Mo(110) with 3.6 Cl/nm² on the terrace, etch step *MoCl + *Cl → MoCl2(g) (the Mo is an adatom, and takes Cl from the terrace), surface unit cell of 1.12 nm²
functional: r2SCAN+rVV10
Mo-Cl distance at the transition state (a bond that the reaction forms): 3.01 Å
lower bound on the transition state's imaginary frequency: 113 cm-1